At the DFT (PBEsol) level, tetragonal Fe3Co2Ni in P4/mmm, no. 123 shows a near-Fermi-level density of states (DOS, window half-width ≈ 0.2 eV) of 1.057 states/eV per atom, a spin polarisation near the Fermi level of -74.08 % and a maximum local spin moment of 2.706 Bohr magnetons.
According to DFT (PBEsol), cubic NbMo in Pm-3m, no. 221 has a near-Fermi-level density of states (DOS, window half-width ≈ 0.2 eV) of 0.592 states/eV per atom, an average v_F of 8.291 10⁵ m/s, a directionally averaged bare plasma frequency of 8.236 eV and a ⟨ρλ⟩ (orientational average) of 6.450 10⁻¹⁶ Ω m².
According to rVV10, orthorhombic CoPbH3 in Cmcm, no. 63 (at 4 GPa) has a near-Fermi-level density of states (DOS, window half-width ≈ 0.2 eV) of 0.421 states/eV per atom.
According to DFT-LDA, monoclinic CrMnP2S6 in C2, no. 5 ((001)-plane biaxial strain: +1%) (remark: doubtful: the average over energy may be far from the value at the Fermi level itself, and can even change the other way) has a near-Fermi-level density of states (DOS, window half-width ≈ 0.2 eV) of 0.227 states/eV per atom and a spin polarisation near the Fermi level of -87.44 %.
At the optB88-vdW level, TaWS2Se2 in P3m1 shows a near-Fermi-level density of states (DOS, window half-width ≈ 0.2 eV) of 0.434 states/eV per atom.
According to LDA (VWN), AuBiO2 in P4mm (remark: doubtful) has a near-Fermi-level density of states (DOS, window half-width ≈ 0.2 eV) of 0.156 states/eV per atom.
According to DFT (PBE), tetragonal CuBiOTe in P4/nmm, no. 129 ((001)-plane biaxial strain: +1%) has a near-Fermi-level density of states (DOS, window half-width ≈ 0.2 eV) of 0.093 states/eV per atom, a total energy per atom referenced to zero strain of 1.280 meV per atom and an average in-plane stress (tensile positive) of 1.121 GPa.
According to DFT (PBEsol), trigonal SnCd2ZnO4 in P3m1, no. 156 has a near-Fermi-level density of states (DOS, window half-width ≈ 0.2 eV) of 0.095 states/eV per atom.
At the rev-vdW-DF2 level, monoclinic TaMo7 in C2/m, no. 12 (at 16 GPa) shows a near-Fermi-level density of states (DOS, window half-width ≈ 0.2 eV) of 0.552 states/eV per atom.
At the r2SCAN meta-GGA level, orthorhombic ordered Hf0.5Zr0.5WP2 in Pmm2, no. 25 (remark: doubtful) shows a near-Fermi-level density of states (DOS, window half-width ≈ 0.2 eV) of 0.132 states/eV per atom.
At the DFT (PBEsol) level, tetragonal CoNiAl2 in P4mm, no. 99 shows a near-Fermi-level density of states (DOS, window half-width ≈ 0.2 eV) of 0.695 states/eV per atom, an average v_F of 3.262 10⁵ m/s, a spin polarisation near the Fermi level of -7.07 % and a maximum local spin moment of 0.656 Bohr magnetons.
At the r2SCAN+rVV10 level, tetragonal TaAlN in P4/nmm, no. 129 shows a near-Fermi-level density of states (DOS, window half-width ≈ 0.2 eV) of 0.358 states/eV per atom.
According to RPBE, orthorhombic Ni2AgCuAl2 in Amm2, no. 38 has a near-Fermi-level density of states (DOS, window half-width ≈ 0.2 eV) of 0.372 states/eV per atom.
According to DFT (PBEsol), hexagonal LaRu3Si2 in P6/mmm, no. 191 (biaxially strained by +2.4% in the (0001) plane, cell otherwise fixed) has a near-Fermi-level density of states (DOS, window half-width ≈ 0.2 eV) of 0.913 states/eV per atom, a total energy per atom referenced to zero strain of 21.45 meV per atom and an average in-plane stress (tensile positive) of 8.149 GPa.
According to DFT (PBEsol), tetragonal TiMoN2 in P4/mmm, no. 123 has a near-Fermi-level density of states (DOS, window half-width ≈ 0.2 eV) of 0.565 states/eV per atom and an average v_F of 5.524 10⁵ m/s.
According to r2SCAN meta-GGA, rhombohedral Th2Sn3Bi3 in R-3m, no. 166 (uniaxial [0001] strain of -3%) (remark: doubtful) has a near-Fermi-level density of states (DOS, window half-width ≈ 0.2 eV) of 0.599 states/eV per atom and a total energy per atom referenced to zero strain of 6.377 meV per atom.
According to r2SCAN meta-GGA, orthorhombic Fe2CoPt3Ni2 in Cmmm, no. 65 has a near-Fermi-level density of states (DOS, window half-width ≈ 0.2 eV) of 0.399 states/eV per atom, a spin polarisation near the Fermi level of -35.17 % and a maximum local spin moment of 3.293 Bohr magnetons.
At the WC level, monoclinic Ru2RhNi in P2/m, no. 10 (with the lattice vectors of Ru2CoNi) shows a near-Fermi-level density of states (DOS, window half-width ≈ 0.2 eV) of 1.682 states/eV per atom and an average v_F of 2.272 10⁵ m/s.
At the RPBE level, Nb2WMo in Pmm2 shows a near-Fermi-level density of states (DOS, window half-width ≈ 0.2 eV) of 0.627 states/eV per atom.
According to r2SCAN meta-GGA, V2SiGe3 in Amm2 has a near-Fermi-level density of states (DOS, window half-width ≈ 0.2 eV) of 0.424 states/eV per atom.
According to DFT-LDA, orthorhombic FeNi3B2 in Fmm2, no. 42 (remark: not the ground state) has a near-Fermi-level density of states (DOS, window half-width ≈ 0.2 eV) of 0.799 states/eV per atom, a spin polarisation near the Fermi level of -21.69 % and a maximum local spin moment of 1.334 Bohr magnetons.
According to TPSS, tetragonal copper(II) oxide (CuO) in P4_2/mmc, no. 131 ((100)-plane biaxial strain: +4.5%) has a near-Fermi-level density of states (DOS, window half-width ≈ 0.2 eV) of 0.557 states/eV per atom and an average v_F of 3.002 10⁵ m/s.
At the LAK level, trigonal MnPdTe2 in P-3m1, no. 164 (uniaxial [0001] strain of -1.5%) shows a near-Fermi-level density of states (DOS, window half-width ≈ 0.2 eV) of 0.453 states/eV per atom, a spin polarisation near the Fermi level of 17.40 % and a maximum local spin moment of 3.933 Bohr magnetons.
According to optB88-vdW, orthorhombic HfTaSi in Ima2, no. 46 has a near-Fermi-level density of states (DOS, window half-width ≈ 0.2 eV) of 0.534 states/eV per atom.